rubidium hexafluorostannate (#147)
functional: HSE06@PBE
calculated Eg: 7.48 eV

Cd3Sn5S8 (Fmm2)
functional: rev-vdW-DF2
calculated Eg: 0.00 eV